First-principles data

| Compound | Symmetry | Case | Functional | Remark | Total Fermi surface area, summed over both spins [Å⁻²] | ⟨v$_F$⟩ [×10⁵ m/s] | DOS at E$_F$ [states/(eV atom)] |
|---|---|---|---|---|---|---|---|
| LaRh$_3$Si$_2$ | No. 191 | - | DFT (PBEsol) | not checked against measurements; the lattice has imaginary phonons at 295 K in one or more functionals | 18.4 | 7.82 | 0.258 |
| Li | Im-3m | - | DFT (PBEsol) | not checked against measurements | 32.5 | 8.68 | 0.473 |
| Heusler ScCu2In | Fm-3m | - | TASK | not checked against measurements | 22.5 | 7.29 | 0.351 |
| alpha-ThSi2-type lanthanum disilicide | No. 141 | - | r²SCAN with spin–orbit coupling | not checked against measurements | 21.2 | 7.28 | 0.457 |
| Heusler LuCu$_2$In | No. 225 | - | LAK | not checked against measurements | 21.5 | 7.80 | 0.329 |
| L12 ZrRh$_3$ | - | - | hybrid DFT (HSE06) | not checked against measurements | 38.1 | 6.85 | 0.598 |
| LuNi$_2$Ge$_2$ | No. 139 | - | RPBE | not checked against measurements | 27.6 | 5.19 | 0.656 |
| hexagonal tantalum disilicide | - | - | DFT (r2SCAN) | not checked against measurements | 15.5 | 5.40 | 0.304 |
| CsCl-type osmium monosilicide | - | - | LAK | not checked against measurements | 18.4 | 12.5 | 0.128 |
| B2 ScCu | - | - | RPBE | not checked against measurements | 30.6 | 5.17 | 0.679 |
| CaCu$_2$Ge$_2$ | No. 139 | - | LAK | not checked against measurements | 24.3 | 9.13 | 0.290 |
| Ca$_2$MgPd$_2$ | No. 71 | - | r²SCAN with spin–orbit coupling | not checked against measurements | 21.3 | 7.66 | 0.416 |
| Ru$_2$Si | No. 62 | - | TASK | not checked against measurements | 24.9 | 3.52 | 0.696 |
| auricupride (Cu$_3$Au) | - | - | TASK | not checked against measurements | 34.6 | 11.7 | 0.253 |
| B1 tantalum(IV) carbide | - | - | DFT (PBEsol) | not checked against measurements | 44.1 | 9.76 | 0.309 |
| AlB$_2$ (aluminium diboride) | No. 191 | - | hybrid DFT (HSE06) | not checked against measurements | 33.2 | 17.0 | 0.109 |
| Li$_2$RhAl | No. 216 | - | LAK | not checked against measurements | 32.2 | 8.90 | 0.303 |
| CaNiN | P42/mmc | - | TASK | not checked against measurements | 22.1 | 5.04 | 0.400 |
| Ca$_2$Pd$_3$Ge | No. 166 | - | hybrid DFT (HSE06) | not checked against measurements | 11.6 | 8.58 | 0.169 |
| C14 ScOs$_2$ | - | - | RPBE | not checked against measurements | 28.3 | 3.43 | 0.976 |
| NbS | P-6m2 | - | DFT (PBEsol) | not checked against measurements | 38.5 | 6.31 | 0.627 |
| LuRh3B2 | P6/mmm | - | RPBE | not checked against measurements | 23.7 | 5.92 | 0.374 |
| NiAs-type PtPb | - | - | TASK | not checked against measurements | 30.0 | 10.0 | 0.488 |
| CsCl-type MgAg | - | - | DFT (PBEsol) | not checked against measurements | 33.7 | 13.5 | 0.282 |
| PdAl | P213 | - | DFT (PBEsol) | not checked against measurements | 16.2 | 6.28 | 0.253 |
| CaNi$_2$Ge$_2$ | No. 139 | - | DFT (PBEsol) | not checked against measurements | 31.8 | 5.52 | 0.602 |
| CaRh2Ge2 | I4/mmm | - | DFT (PBEsol) | not checked against measurements | 17.1 | 6.77 | 0.292 |
| Pd$_3$In | No. 221 | - | TASK | not checked against measurements | 29.8 | 6.60 | 0.680 |
| MgAg2Zn | Fm-3m | - | hybrid DFT (HSE06) | not checked against measurements | 34.9 | 15.8 | 0.231 |
| CaCu5-type SrCu$_5$ | - | - | r²SCAN with spin–orbit coupling | not checked against measurements | 28.3 | 7.53 | 0.465 |
| ε1-Cu3Ge | Pmmn | with the a axis shorter than b | DFT (r2SCAN) | not checked against measurements | 32.1 | 9.72 | 0.263 |
| L12 VIr$_3$ | - | - | DFT (r2SCAN) | not checked against measurements | 28.5 | 6.86 | 0.420 |